Simulation summary

| compound | symmetry | case | functional | result |
|---|---|---|---|---|
| LaEuPo$_2$ | P4/mmm | +1.5% shear strain between [001] and [100] | PBEsol+SOC | density of states within about 0.2 eV of the Fermi level 0.721 states/eV per atom; largest spin moment on one atom 6.582 μB; largest orbital moment on one atom, in size 0.147 μB |
| TaW$_4$Mo | Cmm2 | - | HSE06 | density of states within about 0.2 eV of the Fermi level 0.318 states/eV per atom |
| SrPt$_3$Ga$_2$ | P6/mmm | - | HSE06 | density of states within about 0.2 eV of the Fermi level 0.224 states/eV per atom |
| Mg$_2$AuAg | Fm$\bar{3}$m | - | PBEsol | density of states within about 0.2 eV of the Fermi level 0.273 states/eV per atom; mean Fermi velocity 12.58 10⁵ m/s; Drude plasma energy (mean over directions) 8.238 eV; resistivity times mean free path, ρλ (mean over directions) 9.477 10⁻¹⁶ Ω m² |